Computed values

Calculations on monoclinic Y$_{5}$Pd$_{14}$ (space group C2/m, #12) with DFT-r2SCAN yield a magnetization M of 0.00 μ_B/atom. Calculations on monoclinic Y$_{4}$Mg$_{3}$Si$_{2}$ (space group P2/m, #10) with DFT-r2SCAN yield a volume of 25.0 Å³ per atom. Calculations on the (1110) surface of TiNi6Pt4ZnAl8 (space group P4mm) with DFT-r2SCAN (remark: on the TiNi4Pt2ZnAl4 side of (1 1 10), C next to Ti, H to Pt) yield a dissociative chemisorption energy of CH$_{4}$ with fragments on neighbouring sites at the r²SCAN level of 0.14 eV. Calculations on rhombohedral Ca$_{3}$Be$_{2}$As$_{2}$S$_{2}$ (space group R-3m, #166) with DFT-HSE06 yield a computed minimum direct band gap of 2.80 eV.